Computed values

(2×1) Si(100) with one hydrogen atom chemisorbed on each atom of the surface dimers, etch step (*Si)SiBr3 + HBr(g) → *SiH + SiBr4(g) (HBr breaking the last Si-Si back bond; once the site has reacted with 2 HBr), in-plane cell area of 1.18 nm² by r2SCAN+rVV10 => outward dipole moment of the cell at the TS relative to the unreacted surface -0.07 e Å, Hirshfeld charge on the reacting Br atom at the transition state -0.04 e, Hirshfeld charge on the reacting H atom at the transition state -0.02 e
slab of Ge(111) whose top-layer atoms are each capped with one H, etch step (*Ge)3GeH + HBr(g) → (*Ge)3GeBr + H2(g) (HBr replacing H), in-plane cell area of 1.25 nm² by r2SCAN+rVV10 => outward dipole moment of the cell at the TS relative to the unreacted surface -0.48 e Å, Hirshfeld charge on the reacting Ge atom at the transition state 0.16 e, Hirshfeld charge on the reacting Br atom at the transition state -0.26 e, dipole moment change Δμz per cell (z pointing out of the surface, after minus before the step, any volatile product removed) -0.21 e Å
(0001) surface of β-Si3N4 terminated by NH2 (6.0 nm⁻²) and NH (6.0 nm⁻²), etch step (*N)2(*NH)Ti(NH2) + HCl(g) → (*N)2(*NH)TiCl + NH3(g) (HCl replacing NH2; Ti in place of the reacting Si atom), in-plane cell area of 1.50 nm² by r2SCAN+rVV10 => dipole moment change Δμz per cell (z pointing out of the surface, after minus before the step, any volatile product removed) -0.37 e Å
hydroxylated monoclinic ZrO2(001), with 7.5 bridging OH per nm², reaction O-H* + HfCp(NMe2)3 → O-Hf(C5H5)(NMe2)2* + HNMe2 (first ligand exchange), 1.07 nm² cell by r2SCAN+rVV10 (remark: crowded by its periodic images) => outward dipole moment of the cell at the transition state relative to the unreacted surface 0.25 e Å, Hirshfeld charge on the reacting H atom in the transition state 0.07 e, Hirshfeld charge on the reacting Hf atom in the transition state 0.90 e, Hirshfeld charge on the reacting N atom in the transition state -0.20 e
(101)-oriented SiO2 in the alpha-cristobalite phase with 4.9 surface F atoms per nm², etch step (*O)3SiF + HF(g) + H2O(g) → (*O)2SiF2 + *OH + H2O(g) (HF breaking the Si-O back bond, with H2O as the proton's relay), in-plane cell area of 1.63 nm² by r2SCAN+rVV10 => dipole moment change Δμz per cell (z pointing out of the surface, after minus before the step, any volatile product removed) 0.17 e Å
(2×1)-reconstructed Si0.5Ge0.5(100) surface with each dimer atom terminated by one hydrogen atom, etch step (*Ge)2(*GeH)Si(OH) + H2O(g) + H2O(g) → (*Ge)2Si(OH)2 + *GeH2 + H2O(g) (H2O breaking the Si-Ge dimer bond, with a second H2O as the proton's relay), attack on the 2.46 Å bond of the Si with pre-reaction bonds to O (1.66 Å) and Ge (2.39, 2.39, 2.46 Å), in a cell of 1.22 nm² by r2SCAN+rVV10 (remark: one random arrangement of the alloy) => outward dipole moment of the cell at the TS relative to the unreacted surface 0.25 e Å, Hirshfeld charge on the reacting Ge atom at the transition state -0.10 e, Hirshfeld charge on the reacting Si atom at the transition state 0.28 e, dipole moment change Δμz per cell (z pointing out of the surface, after minus before the step, any volatile product removed) -0.03 e Å
bare AlN(10-10), etch step *AlCl2 + HCl(g) → *AlCl2-Cl + H (on 1 N) (HCl splitting its H-Cl bond; once the site has reacted with 2 HCl), 0.93 nm² cell by r2SCAN+rVV10 (remark: the reference surface relaxed to a lower form; the saddle covers only a later part of the step; the site starts with other ligands than the equation's) => outward dipole moment of the cell at the TS relative to the unreacted surface 0.02 e Å